Calculated properties

Within r²SCAN+rVV10, non-crystalline lanthanum titanium oxide (La0.56Ti0.44O1.72) (remark: a learned potential made the glass) is found to have a mass density of 5.395 g/cc, an elastic modulus (E) of 90.1 GPa, an average cation coordination number of 6.43, an average bond length of 2.297 Å and a formation energy per atom of -3.62 eV per atom.